Computed values

Within harmonic transition-state theory on r²SCAN+rVV10//rev-vdW-DF2, the reaction N2H4* → NH2NH* + H* on Ir(100) (remark: the same calculation in rev-vdW-DF2 missed its lab check on barriers) is found to have a decadic logarithm of the forward rate coefficient in s⁻¹ at 200 °C of 7.5, a decadic logarithm of the forward rate coefficient in s⁻¹ at 300 °C of 8.4, a decadic logarithm of the forward rate coefficient in s⁻¹ at 400 °C of 9.2, a log10 of the reverse reaction rate per site in s⁻¹ at unit coverages and 300 °C of 3.3 and a log10 of the reaction probability per gas-surface collision at 300 °C of 0.0.